Computed values

compound & symmetry & method & remark & result \\
\hline
cerium disilicide & I4$_1$/amd, No. 141 & r2SCAN & - & second-order elastic constant C$_{11}$ 116 GPa; second-order elastic constant C$_{12}$ 39.0 GPa; second-order elastic constant C$_{13}$ 72.0 GPa; second-order elastic constant C$_{33}$ 149 GPa; second-order elastic constant C$_{44}$ 35.7 GPa; second-order elastic constant C$_{66}$ 59.2 GPa \\
BrI$_7$Nb$_3$ & Cm, No. 8 & r2SCAN+rVV10 & - & d$_{NN}$(Nb–Br) 2.59 Å; d$_{NN}$(Nb–I) 2.75 Å \\
AlIrO$_6$Pt & P$\bar{3}$1c, No. 163 & r2SCAN & - & principal EFG component V$_{zz}$ at the Al site 0.18 ×10²¹ V/m²; asymmetry parameter of the electric field gradient at Al 0.00; size of the Al NMR quadrupolar coupling C$_Q$ 0.639 MHz; maximum aluminum nuclear quadrupole resonance (NQR) frequency 0.192 MHz; principal EFG component V$_{zz}$ at the O site 11.4 ×10²¹ V/m²; asymmetry parameter of the electric field gradient at O 0.77 \\
Ir2B3 & P63/mmc & r2SCAN & - & bare plasma frequency ω$_{pl}$ 4.70 eV; v$_F$,rms 6.41 ×10⁵ m/s; figure of merit ρ$_{0λ}$ 14.8 ×10⁻¹⁶ Ω m²; ω$_p$,min 2.16 eV; maximum plasma frequency 5.55 eV; ρ$_{0λ}$ along the best axis 10.7 ×10⁻¹⁶ Ω m² \\
La3IrGa & P-1 & r2SCAN & - & second-order elastic constant C$_{45}$ -2.3 GPa; second-order elastic constant C$_{46}$ -0.8 GPa; second-order elastic constant C$_{56}$ -3.8 GPa \\
LaPd$_4$Sn$_3$Sr$_2$ & P$\bar{4}$m2, No. 115 & r2SCAN & - & size of the La NMR quadrupolar coupling C$_Q$ 111 MHz; maximum lanthanum nuclear quadrupole resonance (NQR) frequency 23.8 MHz \\
I$_2$O$_2$Pb$_3$ & Pnma, No. 62 & r2SCAN+rVV10 & - & second-order elastic constant C$_{11}$ 36.4 GPa; second-order elastic constant C$_{12}$ 18.1 GPa; second-order elastic constant C$_{13}$ 14.6 GPa; second-order elastic constant C$_{22}$ 76.2 GPa; second-order elastic constant C$_{23}$ 18.6 GPa; second-order elastic constant C$_{33}$ 27.3 GPa \\
Cl$_5$PuRb$_2$ & Pnma, No. 62 & r2SCAN+rVV10 shifted to the HSE06 gap & - & photon energy at which the direct absorption coefficient reaches 1 μm⁻¹ 3.55 eV; calculated absorption onset relative to the band gap 0.07 eV; photon energy at which the direct absorption coefficient reaches 10 μm⁻¹ 6.12 eV; absorption coefficient at 589 nm from direct transitions 0.00 per μm; maximum theoretical PV efficiency for a 0.5-micrometer-thick absorber (direct absorption only) 0.8 % \\
AuCa$_4$Mg & C2/c, No. 15 & r2SCAN & - & density of electronic states at ε$_F$ 0.81 per eV per atom \\
Au$_2$Ti$_3$V$_3$ & R32, No. 155 & r2SCAN & - & principal EFG component V$_{zz}$ at the Ti site 2.39 ×10²¹ V/m²; asymmetry parameter of the electric field gradient at Ti 0.24; size of the Ti NMR quadrupolar coupling C$_Q$ 14.3 MHz; maximum titanium nuclear quadrupole resonance (NQR) frequency 3.04 MHz; principal EFG component V$_{zz}$ at the V site 3.63 ×10²¹ V/m²; asymmetry parameter of the electric field gradient at V 0.09 \\
Hf$_4$N$_2$Si & Cmcm, No. 63 & r2SCAN & - & density of states at the Fermi energy including spin-orbit interaction 0.37 per eV per atom; binding energy per atom relative to free atoms (SOC included) 6.83 eV atom⁻¹ \\
ScY$_2$Zn$_6$ & P6/mmm, No. 191 & r2SCAN & - & volume per atom 19.0 A^3/atom \\
Li$_4$NbO$_{12}$Ta$_3$ & R3, No. 146 & r2SCAN & - & n-type DOS effective mass 8.3 m₀; 300 K effective density of conduction-band states N$_C$ 6e+20 cm⁻³; spacing of the two lowest CBs 0.00 eV; effective mass of a hole (m*$_h$) 3.9 m₀; m$_h$* (DOS) 6.2 m₀; N$_V$ (300 K) 3.9e+20 cm⁻³ \\
AlIrMgPt & F$\bar{4}$3m, No. 216 & r2SCAN & - & PDOS(E$_F$) of iridium 5d orbitals per eV per atom of Ir 0.48; PDOS(E$_F$) of platinum 5d orbitals per eV per atom of Pt 0.38; PDOS(E$_F$) of aluminum 3p orbitals per eV per atom of Al 0.24 \\
Au$_2$Ga$_4$Y & Pnma, No. 62 & r2SCAN & - & principal EFG component V$_{zz}$ at the Y site 3.59 ×10²¹ V/m²; asymmetry parameter of the electric field gradient at Y 0.42 \\
H$_2$O$_6$P$_2$RbV & Cmc2$_1$, No. 36 & r2SCAN+U & - & conduction-band effective mass 4.20 m₀ \\
BBi$_3$S$_6$ & Cmc2$_1$, No. 36 & r2SCAN & - & average partial charge on bismuth by Bader partitioning 1.42 e; average partial charge on boron by Bader partitioning 1.58 e; average partial charge on sulfur by Bader partitioning -0.97 e \\
AuGe$_2$Te$_2$ & C2/c, No. 15 & r2SCAN+rVV10 & metallic, and in good metals electrons carry most of the heat & Pugh's ratio B/G 2.66; v$_l$ 3.15 km/s; shear wave velocity 1.58 km/s; average sound velocity 1.77 km/s; T$_D$ 178 K; minimal lattice thermal conductivity (k$_{min}$) 0.40 W/(m·K) \\
indium sulfide & Cc, No. 9 & r2SCAN+rVV10 & - & energy spacing of the two uppermost valence bands 0.12 eV \\
Li$_2$NpScSe$_4$ & P2/m, No. 10 & r2SCAN & - & magnetization M 0.50 μB per atom \\
C$_2$H$_4$LiNaO$_5$ & P$\bar{1}$, No. 2 & r2SCAN+rVV10 & - & second-order elastic constant C$_{45}$ -1.7 GPa; second-order elastic constant C$_{46}$ 1.5 GPa; second-order elastic constant C$_{56}$ 0.4 GPa \\
Ag$_3$SbSe$_4$ & I$\bar{4}$2m, No. 121 & r2SCAN+rVV10 & - & volume per atom 27.1 A^3/atom \\
NbPt6In & P4/mmm & r2SCAN & - & intensity reflection coefficient at 450 nm 64 %; intensity reflection coefficient at 550 nm 62 %; intensity reflection coefficient at 633 nm 59 %; intensity reflection coefficient at 650 nm 59 % \\
Bi$_4$Fe$_3$MnO$_{12}$ & P1, No. 1 & r2SCAN+U & - & principal EFG component V$_{zz}$ at the Mn site -4.25 ×10²¹ V/m²; asymmetry parameter of the electric field gradient at Mn 0.24; size of the Mn NMR quadrupolar coupling C$_Q$ 33.9 MHz; maximum manganese nuclear quadrupole resonance (NQR) frequency 10.0 MHz \\